Computed values

At the r2SCAN+rVV10 level, the (111) surface of antifluorite Rb2O in Fm-3m shows a surface formation energy of 0.28 J/m^2.
At the r2SCANh level, WAs14O24 in P1 shows a volume of 17.2 Å³ per atom.